Crystal & Symmetry & Case & Theory & Remark & Result \\
\hline
Na$_{2}$MgH$_{4}$ & I4/mmm & - & TASK & doubtful & harmonic mean of the directional hole effective masses 1.213 m₀ \\
NaCuIn$_{2}$Se$_{4}$ & Fmm2 & - & Hartree-Fock & - & photon energy at which the absorption coefficient reaches 10 μm⁻¹ 7.570 eV; R(589 nm) 9.640 %; real refractive index (589 nm) 1.901; imaginary part of the refractive index at 589 nm 0.000; real refractive index (193 nm) 2.184; imaginary part of the refractive index at 193 nm 0.000 \\
bismuth oxytelluride & I4/mmm & +2.4% biaxial strain parallel to (100) & PET-OMAD-S (machine-learned potential) & - & ΔE vs. the undeformed cell 7.509 meV per atom; avg. in-plane stress (+ = tension) 2.394 GPa \\
CuPdTi2 & Pm & - & vdW-DF-cx & - & average DOS within approximately ±0.2 eV of the Fermi level 1.041 states/eV per atom; avg. Fermi velocity v$_{F}$ 2.547 10⁵ m/s \\
Sm2MnIr2 & C2/m & - & HSE06 & - & calculated band gap 0.00 eV \\
Sc$_{4}$GeSe$_{3}$ & P2/c & (001) in-plane biaxial strain of -3%, no out-of-plane cell relaxation & PBEsol & - & average DOS within approximately ±0.4 eV of the Fermi level 0.376 states/eV per atom; ΔE vs. the undeformed cell 24.08 meV per atom; avg. in-plane stress (+ = tension) -6.687 GPa \\
Cr4CP3 & C2 & at 8 GPa & MS-B86bl & - & average DOS within approximately ±0.4 eV of the Fermi level 0.570 states/eV per atom \\
W2N3I3 & Pm & - & r2SCAN-L & doubtful & average DOS within approximately ±0.2 eV of the Fermi level 0.459 states/eV per atom \\
TiCoCuAl & F-43m & - & PBEsol & - & softest optical mode frequency at q = 0 (negative if unstable) 128.1 1/cm \\
Ta$_{7}$Mo & R-3m & uniaxial strain ∥ [1-100]: +1.2% & PET-OMat-S (machine-learned potential) & - & volume 18.0 Å³ per atom \\
Al4P3Bi & I-42m & - & r2SCAN+D4 & doubtful & harmonic mean of the directional hole effective masses 0.300 m₀ \\
C$_{6}$H$_{8}$Al$_{2}$O$_{4}$ & P-1 & uniaxial strain ∥ [001]: -1% & rVV10 & - & ΔE vs. the undeformed cell 0.023 meV per atom; uniaxial tensile stress (negative in compression) -0.073 GPa \\
ScPtAu$_{2}$ & P4/mmm & - & PBEsol & - & compression modulus 170 GPa \\
MgGeIn$_{2}$Sb$_{2}$O$_{8}$ & Cm & - & GAM & doubtful & CBM effective mass 1.16 m₀ \\
monoclinic C₁₂H₈AgN₅O₃ & C2, no. 5 & - & HSE06+D3(BJ) & doubtful & harmonic mean of the directional hole effective masses 4.148 m₀ \\
ordered Si$_{0.4}$Ge$_{0.6}$ & R3m & - & PET-OMat-S (machine-learned potential) & - & volume 22.3 Å³ per atom \\